Computed values

CaBi2O4 (space group I4/mmm) by r2SCAN+rVV10 => magnetization M 0.0 μ_B/atom
W3TaN6 (space group P-31m, no. 162) by r²SCAN => magnetization M 0.0 μ_B/atom
B5C6N5 (space group P-6m2, no. 187) by r2SCAN+rVV10 => magnetization M 0.0 μ_B/atom
Sc4CsS6 (space group P2_1/m, no. 11) by r²SCAN => magnetization M 0.0 μ_B/atom
VCuKRbSe4 (space group C2/c, no. 15) by r2SCAN+rVV10 => magnetization M 0.0 μ_B/atom
Re4Te5S3 (space group R3m, no. 160) by r2SCAN+rVV10 => magnetization M 0.0 μ_B/atom
BeCaO2 (space group I-42d, no. 122) by r2SCANh => magnetization M 0.0 μ_B/atom
Pb2Zr4Sc2C5 (space group P-3m1, no. 164) by r²SCAN (remark: the magnetic order is undecided) => magnetization M 0.0 μ_B/atom
AlGa2Hf (space group P-3m1, no. 164) by r²SCAN => magnetization M 0.0 μ_B/atom
aluminum antimonate (space group I4_1md, no. 109) by r²SCAN => magnetization M 0.0 μ_B/atom
TiGaTeSe2Cl (space group P-3m1, no. 164) by r2SCAN+D4 => magnetization M 0.0 μ_B/atom
BeCsSiH5 (space group P2_1/c, no. 14) by r²SCAN => magnetization M 0.0 μ_B/atom
TaTiC (space group P-1, no. 2) by r²SCAN => magnetization M 0.0 μ_B/atom
rock-salt SrO (space group Fm-3m) by HSEsol => magnetization M 0.0 μ_B/atom
SrKSiTe3 (space group Cmce, no. 64) by r²SCAN => magnetization M 0.0 μ_B/atom
Nb7S2 (space group I4/mmm, no. 139) by r2SCAN+D4 => magnetization M 0.0 μ_B/atom
KLiCa2Mn2V4P6O24 (space group P1, no. 1) by r2SCAN+U => magnetization M 0.0 μ_B/atom
Sn2O2I (space group I4/mmm, no. 139) by r2SCAN+rVV10 => magnetization M 0.0 μ_B/atom
Mg11Hg4GeTe16 (space group Pmm2) by HSEsol => magnetization M 0.0 μ_B/atom
Cu2P (space group Fm-3m) by r²SCAN => magnetization M 0.0 μ_B/atom
Nb2Ti7Si2C8 (space group P-3m1, no. 164) by r²SCAN => magnetization M 0.0 μ_B/atom
Nb3NiF18 (space group P-1, no. 2) by r2SCAN+rVV10 (remark: the magnetic order is undecided) => magnetization M 0.1 μ_B/atom
Bi2O2Te (space group P-3m1) by HSE06 => magnetization M 0.0 μ_B/atom
GaF2 (space group Pnma, no. 62) by r²SCAN => magnetization M 0.0 μ_B/atom
RhPtNi2O8 (space group P2/m, no. 10) by r²SCAN => magnetization M 0.1 μ_B/atom
Be5Zn2Hg3Te10 (space group C222, no. 21) by r²SCAN => magnetization M 0.0 μ_B/atom
W3BaN6 (space group P6_3/mcm, no. 193) by r2SCAN+rVV10 (remark: the magnetic order is undecided) => magnetization M 0.2 μ_B/atom
VNiCaO5 (space group C2/c, no. 15) by r2SCAN+U => magnetization M 0.0 μ_B/atom
WTa2CsTeSe3S2 (space group Pmm2, no. 25) by r²SCAN => magnetization M 0.0 μ_B/atom
Nb2Hf3Sb3 (space group P4/mmm, no. 123) by r²SCAN => magnetization M 0.0 μ_B/atom
Al2Cu3Ba (space group Cmmm, no. 65) by r²SCAN => magnetization M 0.0 μ_B/atom
InRbSb (space group C2/m, no. 12) by r2SCAN+rVV10 => magnetization M 0.0 μ_B/atom